First-principles data

Compound; Symmetry; Functional; Result; observed
monoclinic BiSbSSeTe; Pm, No. 6; rev-vdW-DF2; energy of formation -0.31 eV/atom; -
WZ aluminum arsenide; -; DFT-PBEsol; mean electron mass 0.29 m_e; AlAs (zincblende, F-43m): electron mass = 0.35 m_e (X minimum)